Calculated properties

- the aqueous cleavage of the Si-Si bond of SiF3-Si(SiH3)(GeH3)2 (a cluster model of SiGe) by OH⁻, 3 further explicit waters, etchant at 1 mol/L, associative path: ωB97M-V/SMD//B3LYP-D4 (remark: this method missed its lab check) electronic energy of formation of the first intermediate (adduct) from the isolated reactants -152.1 kJ/mol, electronic energy of TS2 (Si–Si bond cleavage) relative to separated reactants -102.4 kJ/mol, E_elec rel. to isolated reactants (2nd intermediate, bond broken, new group on centre) -114.4 kJ/mol, relative electronic energy of TS3 (H transfer, separated reactants set to zero) -104.3 kJ/mol, relative electronic energy of intermediate 3 (bond cleaved, new group bound to the central atom) vs. separated reactants -100.2 kJ/mol, electronic energy ΔE of transition state 4 (H transfer) with respect to the free reactants -89.7 kJ/mol